DFT results

tetragonal Mg2Rh2Zn (P4/mbm, tetragonal), neutral Mg interstitial, 40-atom supercell, elemental reference states | DFT-HSE06 (remark: doubtful: it includes the strain energy of another functional's geometry) | formation energy: -0.18 eV
Sr6Mg2N (Fm-3m), neutral Sr vacancy, 36-atom cell, from the pure elements | OFR2 (remark: doubtful: it includes the strain energy of another functional's geometry) | formation energy: 1.11 eV
tetragonal Mo5CuAl2 (P-4m2, tetragonal), neutral antisite Al on the Mo sublattice (next to 4 Al, 2 Cu and 8 Mo), 32-atom supercell, elemental reference states | N12 (remark: doubtful: it includes the strain energy of another functional's geometry) | formation energy: -0.64 eV
trigonal MgScCu2Ga2 (P-3m1, trigonal), neutral antisite Ga on the Sc sublattice, 36-atom supercell, elemental reference states | DFT-HSE06 (remark: doubtful: it includes the strain energy of another functional's geometry) | formation energy: 2.10 eV